Formula & System & Theory & Remark & Shortest distance from the molecule's Ru to an inhibitor's O [Å] & Height of the precursor's Ru above the undisturbed layer's top heavy atom [Å] & Net Bader charge of the adsorbed molecule [e] \\
\hline
SiOCH model surface of methylated a-SiO₂ (2.8 Si-CH₃/nm², 1.4 OH/nm²) & RuO4 adsorbed on a full inhibitor layer of butyltrihydroxysilane (bound by Si(nBu)(OH)3 → SiC4H11O3* + H*; 2.8 per nm²), lateral cell area: 1.45 nm² & r2SCAN+rVV10 & one patch of a glass that a learned potential made; the slab may have a lower form & 3.05 & -0.6 & -0.04 \\